Computed values

Formula  System  Functional  Mean bond length from Zr to the ligand's O on N [Å]  Mean bond length from Zr to the ligand's carbonyl O [Å]  Mean bond length from Zr to hydroxide [Å]  Mean bond length from Zr to water [Å]  Number of hydrogen bonds donated to the outer waters  Number of hydrogen bonds accepted from the outer waters
[Zr(C2H4NO2)(OH)3(H2O)] species in an aqueous medium  octahedral, singlet, ligand bound by 1 O on N and 1 carbonyl O, protonated at amide N; ligand, in any protonation state: acetohydroxamate  B3LYP-D4/C-PCM with 12 explicit outer waters  2.211  2.233  2.018  2.328  5  4